{"formula": "tetragonal LiMg₂AlTe₄", "sg": "I4̄", "xc": "r²SCAN", "density ρ [g/cm³]": 3.87, "decomposition energy (negative if stable) [meV per atom]": 10, "cohesive energy [eV per atom]": 3.16}
{"formula": "orthorhombic CsZr₁₂Si₁₂Te₇Se₅I", "sg": "Amm2", "xc": "r2SCAN+rVV10", "calculated band-gap energy [eV]": 0.0}
{"formula": "orthorhombic BeGeN₂", "sg": "Pna2₁", "case": "Ga-for-Ge substitution", "xc": "r2SCAN, against HSE06's band edges", "gallium acceptor ionization energy [eV]": 0.46, "energy separation between the deepest defect level and the nearest band edge [eV]": 0.46}
{"formula": "trigonal Li₂La₈Si₆O₂₅", "sg": "P3", "xc": "derived from HSE06, and from the study of self-trapping (r2SCAN, with the carrier's self-interaction removed)", "calculated bandgap minus the depth of the self-trapped hole (STH) level [eV]": 3.04}
{"formula": "orthorhombic Li₂Pr₂Ge₃", "sg": "Cmcm", "xc": "r²SCAN", "density ρ [g/cm³]": 5.80, "decomposition energy (negative if stable) [meV per atom]": -8, "density of states at the Fermi level [per eV per atom]": 0.16}
{"formula": "rhombohedral Al₄RhF₁₅", "sg": "R3̄", "xc": "r²SCAN", "density ρ [g/cm³]": 3.79, "decomposition energy (negative if stable) [meV per atom]": 18, "cohesive energy [eV per atom]": 5.09}
{"formula": "trigonal Rb₆Pb₆Ti₄Si₂O₂₁", "sg": "P3̄1m", "xc": "r²SCAN", "formation energy per atom [eV per atom]": -2.4}
{"formula": "cubic diamond (C)", "xc": "HSE", "calculated band-gap energy [eV]": 5.3, "expt.": "band gap 5.45 eV (diamond)"}